| Formula | Case | Method | Remark | Result |
|---|---|---|---|---|
| hydroxylated (-111) surface of monoclinic HfO2 with terminal and bridging OH coverages of 2.3 and 2.3 nm⁻², respectively | reaction O-H* + Hf(NMe2)4 → O-Hf(NMe2)3* + HNMe2 (Hf(NMe2)4 = tetrakis(dimethylamido)hafnium) at a full inhibitor layer of (dimethylamino)trimethylsilane (bound by SiMe3(NMe2) + H* → SiC3H9* + C2H7N; 3.1 per nm²), surface cell area 1.31 nm², p = 10 Pa | transition-state theory on HSE06-D3(BJ)//r2SCAN+rVV10 | not checked against measurements; from a constrained structure, not a true saddle; the final products' energy is unknown; with estimated vibrations | log10 of the net turnover frequency in s⁻¹ at 150 °C, neglecting competing reactions -54.6; log10 of the net turnover frequency in s⁻¹ at 250 °C, neglecting competing reactions -45.9; log10 of the net turnover frequency in s⁻¹ at 350 °C, neglecting competing reactions -39.9 |
| pristine W(110) | reaction HfCl4 → HfCl3* + Cl* at a full inhibitor layer of butanethiol (bound by BuSH → C4H9S* + ½ H2; 6.1 per nm²), surface cell area 1.48 nm², p = 10 Pa | transition-state theory on r2SCAN+rVV10 | not checked against measurements; from a constrained structure, not a true saddle; the final products' energy is unknown; the top may be a constrained point on the way into the layer; with estimated vibrations | log10 of the net turnover frequency in s⁻¹ at 150 °C, neglecting competing reactions -42.5; log10 of the net turnover frequency in s⁻¹ at 250 °C, neglecting competing reactions -34.6; log10 of the net turnover frequency in s⁻¹ at 350 °C, neglecting competing reactions -29.2 |
| clean (100)-oriented TiN surface | reaction MoO2Cl2 → MoO2Cl* + Cl* at a full inhibitor layer of benzaldehyde (bound by benzaldehyde → benzaldehyde*; 2.2 per nm²), less one molecule per cell,, surface cell area 1.78 nm², p = 10 Pa | transition-state theory on optB88-vdW//r2SCAN+rVV10 | not checked against measurements; the product can fall back, so it assumes a further step that takes 1 s; with estimated vibrations | log10 of the net turnover frequency in s⁻¹ at 250 °C, neglecting competing reactions -7.6; log10 of the net turnover frequency in s⁻¹ at 400 °C, neglecting competing reactions -5.6; log10 of the net turnover frequency in s⁻¹ at 550 °C, neglecting competing reactions -4.4 |
| bare Ru(0001) | reaction Ru(tmm)(CO)3 → C7H5O3Ru* + H* (by C-H scission; Ru(tmm)(CO)3 = tricarbonyl(trimethylenemethane)ruthenium) at a full inhibitor layer of butylphosphonic acid (bound by BuPO3H2 → PC4H10O3* + ½ H2; 5.7 per nm²), less one molecule per cell,, 1.57 nm² cell, gas at 10 Pa | transition-state theory on optB88-vdW//r2SCAN+rVV10 | not checked against measurements; assumes that the H is carried off; the reference layer relaxed to a lower form; the top may be a constrained point on the way into the layer; with estimated vibrations | log10 of the net turnover frequency in s⁻¹ at 150 °C, neglecting competing reactions -20.6 |
| (101) face of α-cristobalite (SiO2) bearing 4.9 chlorine atoms per square nanometer | reaction RuCp2 → Ru(C5H5)* + C5H5* (opening one of the surface's Si-O bonds; RuCp2 = bis(cyclopentadienyl)ruthenium), surface cell area 1.63 nm², p = 10 Pa | transition-state theory on ωB97M-V//r2SCAN+rVV10 | r2SCAN+rVV10 missed its lab check on sticking probabilities; other bonds change too; the product can fall back, so it assumes a further step that takes 1 s; with estimated vibrations | log10 of the net turnover frequency in s⁻¹ at 150 °C, neglecting competing reactions -74.8; log10 of the net turnover frequency in s⁻¹ at 250 °C, neglecting competing reactions -62.8; log10 of the net turnover frequency in s⁻¹ at 350 °C, neglecting competing reactions -54.7; log10 of the net turnover frequency in s⁻¹ at 450 °C, neglecting competing reactions -48.8 |
| bare Cu(111) | reaction Ru(dmpd)2 → C14H21Ru* + H* (by C-H scission; Ru(dmpd)2 = bis(2,4-dimethylpentadienyl)ruthenium) at a full inhibitor layer of aniline (bound by aniline → C6H6N* + ½ H2; 5.4 per nm²), 1.48 nm² cell, gas at 10 Pa | transition-state theory on optB88-vdW//r2SCAN+rVV10 | not checked against measurements; a surface atom is drawn up, over an unknown barrier; from a constrained structure, not a true saddle; the final products' energy is unknown; with estimated vibrations | log10 of the net turnover frequency in s⁻¹ at 150 °C, neglecting competing reactions -32.4; log10 of the net turnover frequency in s⁻¹ at 250 °C, neglecting competing reactions -26.4; log10 of the net turnover frequency in s⁻¹ at 350 °C, neglecting competing reactions -22.2 |